RPA@r²SCAN run on Mg₃O₄Zn (space group #123) finished: energy relative to the Pm-3m structure = -3.09 meV/atom
HSEsol run on VZn3 (space group P63/mmc) (remark: doubtful: it includes the strain energy of another functional's geometry) finished: energy relative to the Pm-3m structure = 4.29 meV/atom
DFT-LDA run on F₃Lu (space group #221), R-3c starting geometry (remark: doubtful: it includes the strain energy of another functional's geometry) finished: energy relative to the Pm-3m structure = -0.01 meV/atom
PET-OMat-S (machine-learned potential) run on Ag₃Pd (space group #139) finished: energy relative to the Pm-3m structure = 2.04 meV/atom